Relaxed structures from a DFT study of the reaction O-Ta(NMe2)4* + H2O → O-Ta(NMe2)3(OH)* + HNMe2 (co-reactant's ligand exchange; following O-H* + Ta(NMe2)5 → O-Ta(NMe2)4* + HNMe2; the grafted Ta is bonded to one O of the surface) on hydroxylated α-Al2O3(0001), with 15.3 bridging OH per nm²

They can include metastable forms, forms that only their symmetry keeps from distorting, and reference structures, such as a clean host or a free molecule. Many lattices were held, and may come from another functional. Learned potentials proposed many of the starting structures, and made any amorphous part.

A slab (49 Al, 8 C, 46 H, 4 N, 85 O and 1 Ta atoms), relaxed in r2SCAN+rVV10 with the first 35 atoms held:
193
Lattice="12.5758 0 0 -6.2879 10.891 0 0 0 25" pbc="T T F"
Al 0.001 0 6
Al 8.085 1.556 6
Al 3.594 3.112 6
Al -0.897 4.668 6
Al 7.187 6.224 6
Al 2.696 7.78 6
Al -1.796 9.335 6
O 11.002 0.59 6.137
O 1.299 1.069 6.137
O 3.871 1.453 6.137
O 6.511 2.146 6.137
O 9.383 2.625 6.137
O -0.621 3.009 6.137
O 2.019 3.702 6.137
O 4.892 4.181 6.137
O 7.464 4.565 6.137
O -2.472 5.258 6.137
O 0.401 5.737 6.137
O 2.972 6.121 6.137
O 5.612 6.814 6.137
O -4.091 7.293 6.137
O -1.519 7.677 6.137
O 1.121 8.369 6.137
O 3.994 8.848 6.137
O 6.565 9.233 6.137
O -3.37 9.925 6.137
O -0.498 10.404 6.137
O 2.074 10.788 6.137
Al 5.39 1.038 7.002
Al 0.899 2.594 7.002
Al 8.984 4.149 7.002
Al 4.492 5.705 7.002
Al 0.001 7.261 7.002
Al -4.49 8.817 7.002
Al 3.594 10.373 7.002
Al 2.697 0.521 7.284
Al 10.779 2.073 7.278
Al 6.288 3.628 7.28
Al 1.8 5.185 7.28
Al -2.696 6.743 7.273
Al 5.391 8.299 7.277
Al 0.899 9.856 7.275
O 4.277 0.07 8.277
O 6.788 0.556 8.273
O 9.6 0.928 8.275
O -0.216 1.625 8.278
O 2.295 2.129 8.302
O 5.11 2.495 8.287
O 7.87 3.175 8.277
O 10.379 3.668 8.271
O 0.621 4.045 8.29
O 3.377 4.724 8.29
O 5.885 5.22 8.279
O 8.698 5.597 8.272
O -1.122 6.292 8.267
O 1.398 6.781 8.274
O 4.205 7.151 8.274
O 6.973 7.845 8.273
O -3.092 8.341 8.273
O -0.283 8.712 8.275
O 2.48 9.399 8.275
O 4.993 9.892 8.276
O -4.771 10.27 8.274
Al 0.004 0.003 9.148
Al 8.086 1.548 9.148
Al -0.912 4.667 9.136
Al 7.188 6.221 9.142
Al 2.695 7.779 9.145
Al -1.796 9.341 9.149
Al 3.608 3.105 9.201
Al 5.389 1.04 9.615
Al 0.903 2.598 9.619
Al 8.969 4.141 9.605
Al 4.493 5.697 9.596
Al -0.014 7.279 9.587
Al -4.485 8.818 9.601
Al 3.594 10.365 9.606
O 0.167 5.641 10.419
O 5.803 6.708 10.44
O 8.307 7.184 10.45
O 6.572 9.459 10.445
O 8.366 0.111 10.455
O 11.189 0.467 10.463
O 1.112 0.965 10.46
O 3.875 1.684 10.461
O 6.701 2.029 10.458
O 9.203 2.51 10.454
O -0.624 3.232 10.461
O 4.669 4.101 10.521
O 7.454 4.786 10.451
O -2.302 5.137 10.458
O 2.97 6.307 10.456
O -1.521 7.903 10.452
O 1.313 8.24 10.454
O 3.81 8.724 10.454
O -3.176 9.813 10.456
O -0.673 10.292 10.461
O 2.215 3.624 10.551
Al 1.694 5.223 11.297
Al 2.713 0.52 11.369
Al 10.777 2.058 11.382
Al 6.281 3.621 11.399
Al -2.691 6.745 11.377
Al 5.414 8.302 11.359
Al 0.92 9.834 11.382
Al 12.559 0.004 11.72
Al 8.062 1.569 11.713
Al -0.952 4.674 11.706
Al 7.19 6.238 11.702
Al 2.693 7.758 11.718
Al -1.803 9.356 11.715
Al 3.579 3.181 11.86
H 4.493 6.342 12.392
O 0.614 4.237 12.54
O 6.002 5.149 12.527
O 1.629 6.574 12.549
O -4.761 10.413 12.543
O 6.963 0.414 12.605
O 9.604 1.092 12.562
O -0.422 1.529 12.615
O 2.448 1.949 12.577
H 0.34 2.134 12.6
O 5.153 2.644 12.572
O 7.673 3.102 12.592
O -2.043 3.54 12.615
H 8.419 3.725 12.623
O 8.718 5.761 12.553
O -1.315 6.212 12.597
H -0.569 6.839 12.599
O 4.269 7.283 12.551
O 6.787 7.764 12.594
O -2.933 8.222 12.596
H 7.54 8.381 12.62
O -0.261 8.855 12.562
O 2.299 9.279 12.612
O 5.131 9.748 12.582
H 3.057 9.89 12.643
O -2.206 10.868 12.622
H 4.818 0.615 12.661
O 3.251 4.381 13.266
H 7.368 0.139 13.432
H 2.808 1.66 13.421
H -1.625 3.253 13.433
H 0.75 4.639 13.401
H -2.549 7.935 13.43
H 5.477 9.412 13.414
H 9.747 1.371 13.467
H 5.283 3.006 13.472
H 6.126 4.935 13.456
H 8.854 5.998 13.471
H 1.806 6.337 13.514
H -0.112 9.15 13.462
H -4.573 10.629 13.457
H 4.593 6.97 13.989
H 1.136 2.733 14.31
H 7.425 3.755 14.773
H -0.211 6.169 14.808
O 4.757 6.43 14.844
H 2.858 7.956 14.987
H 6.262 1.792 15.052
H 1.123 8.04 15.12
H 1.613 1.279 15.21
Ta 3.486 4.639 15.177
N 1.882 6.077 15.163
C 1.369 2.353 15.299
N 5.375 3.698 15.276
H 6.742 5.319 15.291
H 4.528 1.751 15.393
H 0.371 4.599 15.394
C 6.719 4.239 15.463
C 0.511 5.678 15.48
C 2.005 7.491 15.485
C 5.456 2.276 15.625
H 4.584 6.957 15.634
H 0.469 2.406 15.931
N 2.457 3.089 15.91
H 7.087 4.057 16.485
H 0.223 5.953 16.508
H 2.077 7.671 16.57
H 5.681 2.133 16.695
H 2.868 1.475 17.195
C 2.68 2.557 17.25
N 3.8 5.353 17.151
H 5.895 5.625 17.206
H 1.749 5.384 17.633
H 3.533 3.037 17.723
H 1.792 2.703 17.88
C 5.047 5.491 17.873
C 2.719 5.572 18.09
H 5.268 4.616 18.516
H 5.018 6.364 18.548
H 2.717 6.596 18.502
H 2.806 4.897 18.96

A slab (49 Al, 8 C, 46 H, 4 N, 85 O and 1 Ta atoms), relaxed in r2SCAN+rVV10 with the first 35 atoms held:
193
Lattice="12.5758 0 0 -6.2879 10.891 0 0 0 25" pbc="T T F"
Al 0.001 0 6
Al 8.085 1.556 6
Al 3.594 3.112 6
Al -0.897 4.668 6
Al 7.187 6.224 6
Al 2.696 7.78 6
Al -1.796 9.335 6
O 11.002 0.59 6.137
O 1.299 1.069 6.137
O 3.871 1.453 6.137
O 6.511 2.146 6.137
O 9.383 2.625 6.137
O -0.621 3.009 6.137
O 2.019 3.702 6.137
O 4.892 4.181 6.137
O 7.464 4.565 6.137
O -2.472 5.258 6.137
O 0.401 5.737 6.137
O 2.972 6.121 6.137
O 5.612 6.814 6.137
O -4.091 7.293 6.137
O -1.519 7.677 6.137
O 1.121 8.369 6.137
O 3.994 8.848 6.137
O 6.565 9.233 6.137
O -3.37 9.925 6.137
O -0.498 10.404 6.137
O 2.074 10.788 6.137
Al 5.39 1.038 7.002
Al 0.899 2.594 7.002
Al 8.984 4.149 7.002
Al 4.492 5.705 7.002
Al 0.001 7.261 7.002
Al -4.49 8.817 7.002
Al 3.594 10.373 7.002
Al 2.696 0.52 7.284
Al 10.779 2.072 7.279
Al 6.289 3.629 7.279
Al 1.8 5.186 7.279
Al -2.696 6.743 7.274
Al 5.39 8.299 7.279
Al 0.9 9.856 7.276
O 4.277 0.071 8.279
O 6.788 0.557 8.273
O 9.6 0.929 8.275
O -0.214 1.624 8.279
O 2.296 2.127 8.298
O 5.11 2.493 8.286
O 7.87 3.175 8.277
O 10.38 3.668 8.271
O 0.621 4.044 8.288
O 3.377 4.724 8.287
O 5.885 5.22 8.278
O 8.698 5.597 8.272
O -1.121 6.293 8.267
O 1.398 6.781 8.274
O 4.205 7.149 8.275
O 6.973 7.846 8.273
O -3.092 8.341 8.273
O -0.283 8.713 8.274
O 2.479 9.4 8.274
O 4.993 9.893 8.275
O -4.772 10.27 8.276
Al -0.91 4.668 9.135
Al 7.187 6.221 9.143
Al 2.696 7.78 9.148
Al -1.797 9.34 9.149
Al 0.003 0.001 9.152
Al 8.088 1.548 9.15
Al 3.608 3.108 9.182
Al 5.392 1.039 9.615
Al 0.901 2.594 9.618
Al 8.969 4.141 9.606
Al 4.494 5.699 9.601
Al -0.011 7.28 9.588
Al -4.489 8.818 9.603
Al 3.595 10.365 9.607
O 0.171 5.641 10.42
O 5.805 6.706 10.442
O 8.309 7.183 10.447
O 3.809 8.725 10.449
O 8.367 0.114 10.455
O 11.19 0.469 10.463
O 1.112 0.963 10.463
O 3.87 1.685 10.462
O 6.701 2.03 10.46
O 9.203 2.512 10.456
O -0.623 3.233 10.461
O 2.211 3.62 10.545
O 4.673 4.094 10.513
O 7.456 4.786 10.453
O -2.3 5.139 10.456
O 2.97 6.303 10.46
O -1.52 7.904 10.452
O 1.315 8.239 10.456
O 6.569 9.457 10.45
O -3.178 9.812 10.457
O -0.673 10.293 10.461
Al 1.7 5.222 11.301
Al 2.705 0.511 11.376
Al 10.78 2.059 11.382
Al 6.288 3.624 11.405
Al -2.691 6.746 11.376
Al 5.407 8.296 11.376
Al 0.923 9.834 11.382
Al 12.555 -0.001 11.727
Al 8.065 1.571 11.717
Al -0.953 4.676 11.702
Al 7.191 6.242 11.702
Al 2.709 7.762 11.724
Al -1.802 9.356 11.715
Al 3.587 3.141 11.804
O 0.61 4.249 12.549
O 6.014 5.148 12.54
H 4.504 6.37 12.461
O -4.763 10.414 12.55
O 6.965 0.416 12.607
O 9.609 1.096 12.563
O -0.421 1.53 12.618
O 2.446 1.954 12.584
H 0.347 2.127 12.612
O 5.148 2.64 12.562
O 7.673 3.1 12.601
O -2.041 3.543 12.613
H 8.417 3.724 12.638
O 8.721 5.761 12.551
O -1.314 6.212 12.598
O 1.618 6.589 12.551
H -0.57 6.842 12.598
O 4.267 7.31 12.566
O 6.791 7.764 12.595
O -2.933 8.223 12.594
H 7.541 8.384 12.625
O -0.262 8.857 12.564
O 2.296 9.286 12.607
O 5.123 9.754 12.58
H 3.06 9.889 12.646
O -2.208 10.868 12.621
H 4.818 0.614 12.661
O 3.239 4.41 13.165
H 7.379 0.134 13.428
H 2.803 1.671 13.431
H -1.623 3.256 13.43
H 0.698 4.685 13.4
H -2.557 7.939 13.432
H 5.413 9.401 13.425
H 9.771 1.363 13.469
H 5.273 2.979 13.47
H 6.157 4.975 13.475
H 8.858 6.002 13.468
H 1.835 6.373 13.498
H -0.119 9.159 13.463
H -4.586 10.632 13.466
H 4.73 6.783 14.23
H 1.123 2.84 14.356
H -0.126 6.297 14.839
H 7.344 3.6 14.879
H 1.428 8.137 14.904
H 6.083 1.641 14.959
Ta 3.526 4.694 14.993
O 4.747 6.217 15.032
N 1.954 6.112 15.231
H 1.566 1.4 15.286
H 4.356 1.651 15.342
N 5.275 3.561 15.32
H 3.126 7.868 15.282
C 1.364 2.486 15.355
H 0.384 4.697 15.416
H 6.658 5.149 15.452
C 0.567 5.768 15.515
C 2.116 7.532 15.515
C 5.311 2.124 15.578
C 6.624 4.063 15.569
N 2.501 3.188 15.919
H 0.469 2.584 15.994
H 0.272 6.048 16.541
H 5.558 1.905 16.631
H 6.955 3.82 16.593
H 1.893 7.761 16.573
H 3.85 6.505 16.965
H 2.9 1.561 17.196
C 2.762 2.654 17.239
N 3.818 5.608 17.441
H 5.908 5.691 17.451
H 3.665 3.088 17.667
H 1.918 2.84 17.921
H 1.76 5.624 17.855
C 5.097 5.457 18.137
C 2.707 5.626 18.393
H 5.216 4.425 18.481
H 2.749 4.734 19.021
H 5.168 6.119 19.013
H 2.748 6.503 19.054

A slab (49 Al, 8 C, 46 H, 4 N, 85 O and 1 Ta atoms), relaxed in r2SCAN+rVV10 with the first 35 atoms held:
193
Lattice="12.5758 0 0 -6.2879 10.891 0 0 0 25" pbc="T T F"
Al 0.001 0 6
Al 8.085 1.556 6
Al 3.594 3.112 6
Al -0.897 4.668 6
Al 7.187 6.224 6
Al 2.696 7.78 6
Al -1.796 9.335 6
O 11.002 0.59 6.137
O 1.299 1.069 6.137
O 3.871 1.453 6.137
O 6.511 2.146 6.137
O 9.383 2.625 6.137
O -0.621 3.009 6.137
O 2.019 3.702 6.137
O 4.892 4.181 6.137
O 7.464 4.565 6.137
O -2.472 5.258 6.137
O 0.401 5.737 6.137
O 2.972 6.121 6.137
O 5.612 6.814 6.137
O -4.091 7.293 6.137
O -1.519 7.677 6.137
O 1.121 8.369 6.137
O 3.994 8.848 6.137
O 6.565 9.233 6.137
O -3.37 9.925 6.137
O -0.498 10.404 6.137
O 2.074 10.788 6.137
Al 5.39 1.038 7.002
Al 0.899 2.594 7.002
Al 8.984 4.149 7.002
Al 4.492 5.705 7.002
Al 0.001 7.261 7.002
Al -4.49 8.817 7.002
Al 3.594 10.373 7.002
Al 2.696 0.519 7.282
Al 10.779 2.072 7.279
Al 6.29 3.629 7.278
Al 1.8 5.187 7.279
Al -2.696 6.744 7.275
Al 5.39 8.299 7.279
Al 0.9 9.856 7.277
O 4.278 0.071 8.277
O 6.788 0.557 8.274
O 9.6 0.93 8.275
O -0.214 1.625 8.279
O 2.296 2.127 8.295
O 5.112 2.493 8.284
O 7.872 3.174 8.276
O 10.382 3.669 8.275
O 0.622 4.045 8.289
O 3.377 4.725 8.287
O 5.885 5.22 8.277
O 8.7 5.595 8.272
O -1.12 6.292 8.27
O 1.397 6.78 8.275
O 4.205 7.149 8.277
O 6.97 7.845 8.273
O -3.092 8.34 8.271
O -0.285 8.712 8.277
O 2.478 9.4 8.275
O 4.991 9.893 8.274
O -4.774 10.27 8.273
Al 8.089 1.549 9.15
Al -0.906 4.67 9.135
Al 7.187 6.219 9.141
Al -1.8 9.34 9.15
Al 0.002 0 9.15
Al 3.609 3.108 9.171
Al 2.694 7.781 9.153
Al 5.394 1.036 9.613
Al 0.904 2.594 9.615
Al 8.974 4.144 9.607
Al 4.492 5.701 9.605
Al -0.011 7.279 9.593
Al -4.492 8.816 9.602
Al 3.594 10.365 9.607
O 0.177 5.639 10.43
O 8.305 7.176 10.433
O 3.807 8.726 10.448
O 6.564 9.458 10.447
O -3.179 9.816 10.447
O 8.367 0.116 10.456
O 11.188 0.472 10.46
O 1.112 0.965 10.462
O 3.867 1.684 10.452
O 6.705 2.029 10.458
O 9.205 2.515 10.458
O -0.617 3.233 10.464
O 2.213 3.617 10.539
O 4.684 4.093 10.507
O 7.456 4.781 10.45
O -2.294 5.142 10.467
O 2.968 6.305 10.462
O 5.801 6.692 10.454
O -1.523 7.897 10.462
O 1.313 8.241 10.457
O -0.675 10.292 10.463
Al 1.72 5.221 11.313
Al 2.702 0.51 11.371
Al 10.781 2.06 11.38
Al 6.292 3.622 11.399
Al -2.707 6.748 11.385
Al 5.397 8.29 11.382
Al 0.92 9.835 11.384
Al 8.065 1.57 11.718
Al -0.938 4.671 11.695
Al 7.191 6.237 11.696
Al 2.71 7.766 11.733
Al -1.806 9.351 11.719
Al 6.263 10.887 11.723
Al 3.6 3.132 11.775
O 5.157 2.623 12.534
O 1.598 6.603 12.55
O 6.964 0.42 12.613
H 4.815 0.613 12.639
O 9.611 1.103 12.564
O -0.419 1.532 12.613
O 2.454 1.968 12.593
H 0.358 2.117 12.598
O 7.68 3.103 12.607
O -2.029 3.551 12.62
H 8.432 3.721 12.634
O 0.62 4.259 12.568
O 6.053 5.13 12.605
O 8.716 5.77 12.551
O -1.287 6.21 12.622
H 4.482 6.403 12.61
H -0.556 6.859 12.601
O 4.255 7.346 12.581
O 6.804 7.778 12.561
O -2.955 8.231 12.559
H 7.558 8.393 12.577
O -0.264 8.858 12.564
O 2.29 9.296 12.606
O 5.118 9.762 12.577
H 3.059 9.892 12.643
O -4.764 10.426 12.551
O -2.213 10.87 12.611
O 3.28 4.473 13.058
H 7.389 0.124 13.424
H 2.831 1.654 13.421
H -1.604 3.245 13.426
H 0.704 4.729 13.403
H 6.424 4.827 13.441
H 5.384 9.401 13.427
H 9.768 1.372 13.47
H 5.243 2.891 13.474
H 8.834 5.995 13.484
H 1.772 6.375 13.498
H -2.82 8.038 13.494
H -0.13 9.141 13.47
H -4.598 10.648 13.468
H -1.956 6.32 14.173
H 0.905 2.882 14.314
H 5.859 6.918 14.309
H 5.48 1.159 14.805
Ta 3.469 4.58 14.915
O -2.612 6.596 14.869
H 3.203 7.727 14.895
H 1.492 8.097 15.044
H 7.091 2.878 15.093
H 3.782 1.435 15.214
N 1.965 6.045 15.245
H 1.27 1.474 15.316
C 1.122 2.569 15.332
N 5.002 3.167 15.305
H -0.067 6.559 15.425
C 5.72 6.857 15.383
C 2.297 7.456 15.436
C 4.804 1.729 15.459
H 6.613 4.501 15.617
H 0.267 4.825 15.606
C 6.375 3.442 15.711
H -2.287 6.272 15.712
H 5.432 7.861 15.739
C 0.65 5.823 15.822
N 4.715 5.892 15.751
N 2.294 3.239 15.851
H 6.693 6.626 15.852
H 0.233 2.748 15.961
H 5.006 1.408 16.494
H 2.421 7.702 16.503
H 6.548 3.149 16.762
H 0.654 5.948 16.92
C 2.516 2.863 17.234
C 4.544 5.825 17.188
H 2.411 1.775 17.359
H 3.633 5.276 17.463
H 3.521 3.135 17.562
H 4.436 6.833 17.614
H 5.397 5.334 17.685
H 1.785 3.341 17.906

A slab (49 Al, 8 C, 46 H, 4 N, 85 O and 1 Ta atoms), relaxed in r2SCAN+rVV10 with the first 35 atoms held:
193
Lattice="12.5758 0 0 -6.2879 10.891 0 0 0 25" pbc="T T F"
Al 0.001 0 6
Al 8.085 1.556 6
Al 3.594 3.112 6
Al -0.897 4.668 6
Al 7.187 6.224 6
Al 2.696 7.78 6
Al -1.796 9.335 6
O 11.002 0.59 6.137
O 1.299 1.069 6.137
O 3.871 1.453 6.137
O 6.511 2.146 6.137
O 9.383 2.625 6.137
O -0.621 3.009 6.137
O 2.019 3.702 6.137
O 4.892 4.181 6.137
O 7.464 4.565 6.137
O -2.472 5.258 6.137
O 0.401 5.737 6.137
O 2.972 6.121 6.137
O 5.612 6.814 6.137
O -4.091 7.293 6.137
O -1.519 7.677 6.137
O 1.121 8.369 6.137
O 3.994 8.848 6.137
O 6.565 9.233 6.137
O -3.37 9.925 6.137
O -0.498 10.404 6.137
O 2.074 10.788 6.137
Al 5.39 1.038 7.002
Al 0.899 2.594 7.002
Al 8.984 4.149 7.002
Al 4.492 5.705 7.002
Al 0.001 7.261 7.002
Al -4.49 8.817 7.002
Al 3.594 10.373 7.002
Al 2.695 0.52 7.282
Al 10.78 2.073 7.278
Al 6.289 3.63 7.279
Al 1.8 5.186 7.279
Al -2.695 6.743 7.274
Al 5.39 8.299 7.28
Al 0.901 9.856 7.276
O 4.275 0.07 8.28
O 6.787 0.559 8.274
O 9.599 0.93 8.273
O -0.214 1.624 8.277
O 2.296 2.126 8.295
O 5.109 2.492 8.286
O 7.87 3.176 8.278
O 10.381 3.669 8.272
O 0.622 4.043 8.286
O 3.377 4.725 8.287
O 5.886 5.22 8.279
O 8.698 5.598 8.273
O -1.119 6.292 8.269
O 1.399 6.781 8.274
O 4.206 7.149 8.278
O 6.972 7.844 8.275
O -3.092 8.341 8.273
O -0.283 8.712 8.273
O 2.479 9.4 8.273
O 4.992 9.893 8.272
O -4.772 10.269 8.277
Al 8.088 1.55 9.15
Al -0.905 4.668 9.136
Al 7.186 6.22 9.144
Al -1.795 9.339 9.142
Al 0 0 9.15
Al 3.605 3.11 9.175
Al 2.696 7.781 9.153
Al 5.392 1.041 9.613
Al 0.901 2.595 9.616
Al 8.973 4.142 9.604
Al 4.491 5.702 9.608
Al -0.002 7.273 9.59
Al -4.494 8.82 9.604
Al 3.594 10.365 9.606
O 0.18 5.633 10.425
O 8.314 7.186 10.447
O 3.805 8.727 10.447
O 6.56 9.455 10.446
O 8.365 0.118 10.452
O 11.187 0.471 10.457
O 1.109 0.964 10.457
O 3.866 1.68 10.462
O 6.702 2.033 10.46
O 9.202 2.515 10.456
O -0.621 3.233 10.462
O 2.212 3.615 10.535
O 4.684 4.093 10.507
O 7.461 4.788 10.458
O -2.296 5.141 10.455
O 2.967 6.305 10.464
O 5.806 6.695 10.457
O -1.516 7.903 10.45
O 1.314 8.245 10.45
O -3.177 9.81 10.467
O -0.675 10.296 10.46
Al 1.72 5.214 11.326
Al 2.689 0.515 11.378
Al 10.779 2.06 11.38
Al 6.291 3.627 11.404
Al -2.686 6.745 11.365
Al 5.391 8.291 11.385
Al 0.927 9.838 11.378
Al 8.064 1.573 11.718
Al -0.946 4.675 11.702
Al 7.195 6.245 11.702
Al 2.704 7.764 11.733
Al -1.79 9.35 11.7
Al 6.261 10.888 11.723
Al 3.596 3.137 11.78
O 5.151 2.638 12.548
O 1.577 6.612 12.538
O -4.768 10.429 12.542
O 6.959 0.423 12.606
O 9.608 1.098 12.559
O -0.425 1.532 12.606
O 2.445 1.97 12.582
H 0.347 2.122 12.596
O 7.678 3.104 12.609
O -2.045 3.547 12.608
H 8.439 3.71 12.637
O 0.608 4.257 12.57
O 6.055 5.141 12.605
O 8.731 5.775 12.554
O -1.305 6.215 12.599
H 4.473 6.403 12.607
H -0.541 6.821 12.591
O 4.249 7.346 12.578
O 6.807 7.782 12.573
O -2.895 8.222 12.633
H 7.538 8.423 12.583
O -0.257 8.866 12.558
O 2.289 9.298 12.602
O 5.116 9.763 12.575
H 3.058 9.894 12.64
O -2.192 10.869 12.624
H 4.829 0.625 12.653
O 3.253 4.495 13.033
H 7.374 0.137 13.426
H -1.64 3.267 13.434
H 0.685 4.708 13.417
H -2.395 7.854 13.372
H 5.368 9.418 13.436
H 9.776 1.35 13.468
H 2.714 1.702 13.466
H 5.233 2.939 13.48
H 6.397 4.838 13.453
H 8.874 6.038 13.464
H 1.708 6.373 13.49
H -0.093 9.145 13.461
H -4.606 10.586 13.481
H -2.811 10.381 14.201
H 0.872 2.828 14.331
H 5.781 6.983 14.331
H 5.623 1.316 14.831
H -3.671 9.274 14.807
Ta 3.409 4.617 14.901
H 2.97 7.756 14.921
H 1.233 8.021 15.02
O -3.382 10.177 14.98
H 7.131 3.131 15.109
N 1.821 5.999 15.222
H 1.34 1.415 15.294
H 3.912 1.502 15.258
C 1.145 2.499 15.329
N 5.027 3.301 15.295
H -0.273 6.32 15.251
C 5.552 6.991 15.392
C 2.065 7.426 15.429
C 4.916 1.857 15.48
H 0.222 4.662 15.614
H 6.552 4.739 15.591
H 5.191 8.003 15.647
C 6.377 3.669 15.706
C 0.495 5.706 15.749
N 4.568 6.001 15.749
N 2.312 3.209 15.818
H 0.278 2.64 15.996
H 6.488 6.844 15.961
H 5.149 1.568 16.518
H 2.138 7.67 16.501
H 6.559 3.412 16.764
H 0.432 5.929 16.828
C 2.57 2.836 17.198
C 4.372 5.946 17.184
H 2.533 1.744 17.313
H 3.483 5.355 17.448
H 3.558 3.17 17.521
H 4.206 6.952 17.595
H 5.238 5.503 17.702
H 1.815 3.268 17.875

A slab (49 Al, 8 C, 46 H, 4 N, 85 O and 1 Ta atoms), relaxed in r2SCAN+rVV10 with the first 35 atoms held:
193
Lattice="12.5758 0 0 -6.2879 10.891 0 0 0 25" pbc="T T F"
Al 0.001 0 6
Al 8.085 1.556 6
Al 3.594 3.112 6
Al -0.897 4.668 6
Al 7.187 6.224 6
Al 2.696 7.78 6
Al -1.796 9.335 6
O 11.002 0.59 6.137
O 1.299 1.069 6.137
O 3.871 1.453 6.137
O 6.511 2.146 6.137
O 9.383 2.625 6.137
O -0.621 3.009 6.137
O 2.019 3.702 6.137
O 4.892 4.181 6.137
O 7.464 4.565 6.137
O -2.472 5.258 6.137
O 0.401 5.737 6.137
O 2.972 6.121 6.137
O 5.612 6.814 6.137
O -4.091 7.293 6.137
O -1.519 7.677 6.137
O 1.121 8.369 6.137
O 3.994 8.848 6.137
O 6.565 9.233 6.137
O -3.37 9.925 6.137
O -0.498 10.404 6.137
O 2.074 10.788 6.137
Al 5.39 1.038 7.002
Al 0.899 2.594 7.002
Al 8.984 4.149 7.002
Al 4.492 5.705 7.002
Al 0.001 7.261 7.002
Al -4.49 8.817 7.002
Al 3.594 10.373 7.002
Al 2.696 0.519 7.282
Al 10.78 2.073 7.278
Al 6.289 3.63 7.279
Al 1.799 5.187 7.279
Al -2.696 6.744 7.274
Al 5.39 8.298 7.279
Al 0.9 9.855 7.277
O 4.277 0.071 8.279
O 6.788 0.558 8.275
O 9.6 0.932 8.276
O -0.214 1.625 8.28
O 2.296 2.126 8.295
O 5.111 2.493 8.285
O 7.872 3.175 8.277
O 10.382 3.669 8.273
O 0.621 4.043 8.288
O 3.377 4.725 8.286
O 5.885 5.221 8.277
O 8.699 5.595 8.273
O -1.12 6.292 8.269
O 1.398 6.781 8.274
O 4.205 7.149 8.277
O 6.97 7.844 8.274
O -3.092 8.34 8.271
O -0.284 8.713 8.274
O 2.479 9.401 8.274
O 4.992 9.894 8.273
O -4.772 10.269 8.275
Al 8.087 1.549 9.15
Al -0.906 4.67 9.136
Al 7.186 6.22 9.144
Al -1.798 9.338 9.15
Al -6.285 10.889 9.149
Al 3.607 3.11 9.172
Al 2.694 7.781 9.153
Al 5.393 1.038 9.614
Al 0.903 2.595 9.615
Al 8.972 4.147 9.603
Al 4.491 5.703 9.605
Al -0.008 7.279 9.594
Al -4.491 8.815 9.604
Al 3.593 10.363 9.605
O 0.181 5.635 10.422
O 8.31 7.178 10.439
O 3.807 8.728 10.447
O 6.564 9.456 10.448
O 8.369 0.122 10.457
O 11.189 0.47 10.459
O 1.112 0.963 10.462
O 3.867 1.686 10.454
O 6.705 2.033 10.461
O 9.206 2.524 10.465
O -0.619 3.232 10.469
O 2.21 3.617 10.537
O 4.681 4.095 10.505
O 7.453 4.78 10.45
O -2.294 5.132 10.465
O 2.968 6.307 10.461
O 5.803 6.694 10.454
O -1.52 7.904 10.454
O 1.314 8.247 10.453
O -3.18 9.811 10.455
O -0.674 10.297 10.463
Al 1.721 5.222 11.319
Al 2.703 0.511 11.373
Al 10.783 2.057 11.363
Al 6.283 3.626 11.398
Al -2.692 6.747 11.384
Al 5.394 8.288 11.384
Al 0.921 9.84 11.383
Al 8.068 1.576 11.719
Al -0.935 4.686 11.701
Al 7.194 6.241 11.7
Al 2.706 7.77 11.733
Al -1.804 9.354 11.719
Al 6.265 10.88 11.722
Al 3.593 3.138 11.776
O 5.15 2.635 12.543
O 8.724 5.767 12.533
O 1.587 6.612 12.538
O -4.762 10.423 12.549
O 6.969 0.43 12.615
H 4.814 0.618 12.645
O 9.618 1.117 12.563
O -0.406 1.535 12.604
O 2.446 1.97 12.588
H 0.389 2.096 12.572
O 7.679 3.112 12.613
H 8.407 3.755 12.593
O 0.621 4.264 12.568
O 6.049 5.136 12.599
O -1.313 6.214 12.598
H 4.472 6.404 12.611
H -0.572 6.846 12.616
O 4.249 7.348 12.579
O 6.801 7.777 12.569
O -2.941 8.227 12.588
H 7.556 8.389 12.6
O -0.262 8.87 12.564
O 2.29 9.302 12.604
O 5.116 9.763 12.576
H 3.062 9.894 12.643
O -2.213 10.874 12.612
O -1.976 3.543 12.69
O 3.262 4.485 13.046
H -1.394 3.124 13.339
H 7.392 0.129 13.424
H 2.808 1.663 13.425
H 0.688 4.725 13.411
H -2.623 7.929 13.444
H 5.369 9.401 13.429
H 9.768 1.405 13.465
H 5.228 2.923 13.477
H 6.389 4.841 13.45
H 8.88 5.875 13.48
H 1.732 6.375 13.488
H -0.116 9.149 13.469
H -4.586 10.621 13.47
H 9.925 4.457 14.213
H 0.876 2.819 14.321
H 5.784 6.924 14.319
H 5.534 1.235 14.82
Ta 3.395 4.598 14.912
O 9.537 4.841 15.024
H 3.024 7.739 14.968
H 1.29 8.03 14.997
H 3.82 1.455 15.194
H 7.074 2.993 15.158
H 8.788 4.264 15.213
N 1.837 5.999 15.222
H -0.258 6.346 15.162
H 1.308 1.414 15.303
C 1.118 2.503 15.331
N 4.979 3.226 15.309
C 5.595 6.913 15.387
C 2.094 7.423 15.44
C 4.826 1.782 15.461
H 0.195 4.686 15.541
H 6.531 4.614 15.662
C 0.482 5.725 15.69
H 5.271 7.929 15.675
N 2.273 3.209 15.839
C 6.327 3.547 15.754
N 4.59 5.947 15.759
H 6.545 6.727 15.917
H 0.233 2.645 15.972
H 5.017 1.467 16.5
H 2.127 7.664 16.514
H 6.485 3.264 16.81
H 0.375 5.944 16.766
C 2.51 2.85 17.224
C 4.395 5.916 17.196
H 2.451 1.759 17.354
H 3.499 5.344 17.47
H 3.502 3.167 17.552
H 4.247 6.932 17.59
H 5.256 5.469 17.718
H 1.758 3.3 17.892
